First-principles data

Within BEEF-vdW on rev-vdW-DF2 geometries, an ordered monolayer of the thiol C4H10S (R-SH → RS* + H*, R = butyl, H* on a surface anion) on bare monoclinic HfO2(001) (remark: this kind of calculation missed its lab check) is found to have a coverage Γ with the lowest energy per adsorbed molecule (2.53 or 3.79) of 2.53 molecules/nm².